* cubic C in #227, substitutional vanadium impurity, charge 0, spin 1/2, about D2d symmetry, nucleus: C with 4 C at 1.50 to 1.56 Å, 2.58 Å from the atom with the most spin, mean of 8 alike: PBEsol on HSE06 geometries (remark: not a gapped ground state in this method) isotropic HFCC for ¹³C 24.1 MHz, dipolar ¹³C hyperfine coupling constant T (A∥ = a_iso + 2T) 1.67 MHz, Voronoi spin population of the atom 0.011 electrons
* 4H-SiC, pair made of a boron-for-carbon substitution and an aluminum-for-silicon substitution (B_C–Al_Si), 4H polytype, charge +1, spin 1/2, on the hexagonal site of Si and the quasi-cubic site of C, about Cs symmetry, nucleus: C with 4 Si at 1.87 to 1.90 Å, 3.13 Å from the atom with the most spin, mean of 2 alike: PBEsol on HSE06 geometries (remark: this charge is never the stable one; probably depends on the cell's size) isotropic HFCC for ¹³C 2.74 MHz, dipolar ¹³C hyperfine coupling constant T (A∥ = a_iso + 2T) 5.23 MHz, Voronoi spin population of the atom 0.047 electrons